Calculations on a 5-atom Pt cluster on a free monolayer of MoS2, with one top S in 16 missing (lowest form found, unreacted with the surface) with rev-vdW-DF2 (remark: the same calculation in r2SCAN+rVV10 missed its lab check; the program warned about an electronic state) yield a per-atom atomisation energy of the adsorbed cluster into gas-phase atoms, leaving the clean slab of 4.56 eV.
With PBEsol, we obtain for Pt_4 cluster on the clean α-Al<sub>2</sub>O<sub>3</sub>(0001) surface (lowest-energy structure found, unreacted with the surface) (remark: the same calculation in r2SCAN+rVV10 missed its lab check; the program warned about an electronic state; the flat form isn't level) a per-atom atomisation energy of the adsorbed cluster into gas-phase atoms, leaving the clean slab of 4.37 eV.
Calculations on a 2-atom Sn cluster on Si(111), with one H on each top Si atom (lowest form found, unreacted with the surface) with PBEsol (remark: the same calculation in r2SCAN+rVV10 missed its lab check; rests on an intact structure that is metastable against reacting with the surface; the program warned about an electronic state) yield a per-atom atomisation energy of the adsorbed cluster into gas-phase atoms, leaving the clean slab of 1.91 eV.
Calculations on a supported Rh4 cluster on low-cristobalite SiO<sub>2</sub>(101) covered with OSiMe3 at 2.4 groups/nm² and OH at 2.4 groups/nm² (lowest-energy structure found, unreacted with the surface) with HSE06+D3(BJ)//r2SCAN+rVV10 (remark: the same calculation in r2SCAN+rVV10 missed its lab check; may include a change of the surface itself; an atom lies within the surface; rests on an intact structure that is metastable against reacting with the surface) yield a per-atom atomisation energy of the adsorbed cluster into gas-phase atoms, leaving the clean slab of 2.38 eV and a fragmentation energy into adsorbed clusters of 2 and 2 atoms of 2.40 eV.
Calculations on Pt2 cluster adsorbed on clean GaAs(110) (putative ground state, reactive adsorption included) with PBEsol (remark: the same calculation in r2SCAN+rVV10 missed its lab check; an atom lies within the surface; it reacts with the surface, and a lower structure may well be missing; the program warned about an electronic state) yield a per-atom atomisation energy of the adsorbed cluster into gas-phase atoms, leaving the clean slab of 5.67 eV.
With rev-vdW-DF2, we obtain for a cluster of 3 nickel atoms on an octahedrally coordinated (1T) HfS<sub>2</sub> monolayer (lowest-energy structure found, unreacted with the surface) (remark: the same calculation in r2SCAN+rVV10 missed its lab check; the program warned about an electronic state) a per-atom atomisation energy of the adsorbed cluster into gas-phase atoms, leaving the clean slab of 4.13 eV.
With PBEsol, we obtain for Pt3 cluster adsorbed on clean MgO(100) (lowest-energy structure found, unreacted with the surface) (remark: the same calculation in r2SCAN+rVV10 missed its lab check; the program warned about an electronic state) a per-atom atomisation energy of the adsorbed cluster into gas-phase atoms, leaving the clean slab of 3.94 eV.
With PBEsol, we obtain for Pt6 cluster adsorbed on clean GaN(10-10) (lowest-energy structure found, unreacted with the surface) (remark: the same calculation in r2SCAN+rVV10 missed its lab check; a larger cell may hold a lower, longer shape; the program warned about an electronic state) a per-atom atomisation energy of the adsorbed cluster into gas-phase atoms, leaving the clean slab of 5.27 eV.